Simulation summary

With r2SCAN meta-GGA, we obtain for TaCu<sub>3</sub>Po<sub>4</sub> (space group P3m1, #156) a formation enthalpy of 0.21 eV per atom.
With r2SCAN meta-GGA, we obtain for ScMoReC<sub>3</sub> (space group P6<sub>3</sub>mc, #186) a formation enthalpy of -0.32 eV per atom.
With HSEsol, we obtain for La<sub>2</sub>AcTaNb<sub>2</sub>O<sub>12</sub> (space group Cc, #9) a formation enthalpy of -3.35 eV per atom.
With r2SCAN meta-GGA, we obtain for LiRu<sub>7</sub>Rh<sub>4</sub> (space group P-6m2, #187) a formation enthalpy of -0.02 eV per atom.